SiP2O7 (P21/c): theory against experiment

Density
- calculated, r²SCAN+rVV10: 3.59 g/cm³
- calculated, DFT (PBEsol): 3.539 g/cm³
- calculated, r2SCAN meta-GGA: 3.56 g/cm³
- calculated, derived from the RPA on the volume (on r²SCAN's orbitals): 3.562 g/cm³
- experiment: 3.046 g/cm³ (AIII, monoclinic, single crystal, X-ray density, X-ray diffraction)